{"formula": "ordered Si₀.₅Ge₂.₅N₄", "sg": "Pm, No. 6", "case": "+1.5% biaxial strain in the (010) plane", "xc": "r2SCAN", "energy relative to the unstrained cell [meV/atom]": 7.571, "mean in-plane stress, positive in tension [GPa]": 6.829}
{"formula": "AlBNSb", "sg": "P6̄m2, No. 187", "xc": "PBE+D3(BJ)", "remark": "doubtful", "lowest optical phonon at the zone centre (negative if imaginary) [cm⁻¹]": -255.4}
{"formula": "InB₇N₈", "sg": "Amm2, No. 38", "case": "at 2 GPa", "xc": "GFN1-xTB (tight binding)", "calculated band gap [eV]": 0.7}
{"formula": "GeSi₂N₄", "sg": "Pm, No. 6", "case": "-2% biaxial strain in the (001) plane", "xc": "PET-OMat-S (machine-learned potential)", "volume [Å³ per atom]": 11}
{"formula": "NbSSe", "case": "two-dimensional crystal, -0.75% biaxial strain in its plane", "xc": "PBE", "remark": "doubtful", "work function [eV]": 5.6}
{"formula": "RuCoNiSi₆", "sg": "P3m1, No. 156", "case": "+1.5% biaxial strain in the (0001) plane", "xc": "LDA", "density of states within about 0.2 eV of the Fermi level [states/eV per atom]": 0.385}
{"formula": "Sr₂HfRuO₆", "sg": "P4/mmm, No. 123", "case": "-0.8% biaxial strain in the (100) plane", "xc": "SevenNet-0 (machine-learned potential)", "energy relative to the unstrained cell [meV/atom]": 1.377, "mean in-plane stress, positive in tension [GPa]": -2.064}
{"formula": "zirconium(IV) telluride", "sg": "P3̄m1, No. 164", "case": "on the lattice of TiTe2", "xc": "PBE+D3(BJ)", "density of states within about 0.2 eV of the Fermi level [states/eV per atom]": 0.410, "mean Fermi velocity [10⁵ m/s]": 5.770, "Drude plasma energy (mean over directions) [eV]": 4.075, "Drude plasma energy (in the basal plane) [eV]": 4.643, "Drude plasma energy (along c) [eV]": 2.587, "resistivity times mean free path, ρλ (mean over directions) [10⁻¹⁶ Ω m²]": 19.63}